Simulation summary

formula, symmetry, case, method, result
monoclinic Li₂FeBO₄, Pc, -, PBE+U, lattice parameter along the a axis 4.788 Å; unit cell dimension b 5.111 Å; c-axis lattice parameter 7.793 Å; conventional unit cell angle β 127.7 degrees
rhombohedral CoNi₂Cu₂, R3m, "(0001) biaxial strain, ε = -1%", DFT (PBEsol), lattice parameter along the a axis 2.442 Å; c-axis lattice parameter 30.69 Å; density 9.534 g cm⁻³; average nearest-neighbor distance ⟨d_NN⟩ 2.433 Å; minimum first-shell coordination distance d_min of Cu 2.442 Å; first-shell Cu bond distance (max.) 2.521 Å